{"compound": "monoclinic HfO2", "system": "Zr–N defect pair (Zr_{Hf}–N_{i}), charge +3, C1 symmetry", "method": "r2SCAN meta-GGA", "remark": "the structure may be metastable in r2SCAN", "⟨d(N–O)⟩ (defect N, 3 neighbors, 96-site cell, 1 k-point) [Å]": 1.423, "net spin magnetic moment [Bohr magnetons]": 0}
{"compound": "θ-Al2O3", "space_group": "C2/m", "system": "N on O's site next to a vacancy of Al, charge +3, at a 3-fold site of O, Cs symmetry", "method": "r2SCAN meta-GGA", "average N–O bond length over 3 bonds to the defect N [Å]": 1.338, "net spin magnetic moment [Bohr magnetons]": 1}
{"compound": "HfZrO4", "space_group": "Pc", "system": "interstitial N, polar orthorhombic phase, Hf and Zr in alternate (001) planes, charge +3, C1 symmetry", "method": "PBEsol at r2SCAN's lattice", "average N–O bond length over 3 bonds to the defect N [Å]": 1.422}